Computed values

adsorbed N atom on (CH3)3CN-precovered Mo(110), (CH3)3CN precoverage 2.9 × 10¹⁴ cm⁻², simulation cell of 1.75 nm² in the surface plane | RPBE//rev-vdW-DF2 (remark: the same calculation in rev-vdW-DF2 missed its lab check on clean surfaces) | formation energy with NH3(g) and H2(g) as reference states: -0.55 eV